DFT results

With r²SCAN+rVV10, we obtain for the reaction Si-CH3 + H2S → Si-SH + CH4 of one molecule with one Si-CH3 bond in hydrogenated a-SiCN containing 39 atom % H (Si36N22C28H54 supercell) (1.87 Å bond selected for a low-energy activated complex, first shell of 1 N and 3 C for the attacked Si, 3 H and 1 Si for the leaving C, Si–C–neighbor angles 111°, 111°, 112°) (remark: the glass is a bond-switching model) a ΔE_ZPE (free gas + empty glass → pre-reactive complex) of 0.06 eV and a vibrational zero-point term in the reaction energy (starting from the free molecule and the gas-free glass, ending with the by-product as free gas) of 0.08 eV.
Calculations on the reaction Si-CH3 + HBr → Si-Br + CH4 of one molecule with one Si-CH3 bond in organosilicate glass (SiCOH) with two methyl groups to three Si (modelled as Si27C18O45H54) (at one 1.83 Å bond picked for a low transition state, with the attacked Si bonded to 3 O and 1 C, and the leaving C to 3 H and 1 Si at angles of 110°, 110° and 113° to the bond) with r²SCAN+rVV10 (remark: the glass is a bond-switching model) yield a ΔE_ZPE (free gas + empty glass → pre-reactive complex) of 0.06 eV, a ZPE of the transition state minus that of the free gas and the empty glass of 0.10 eV and a vibrational zero-point term in the reaction energy (starting from the free molecule and the gas-free glass, ending with the by-product as free gas) of 0.07 eV.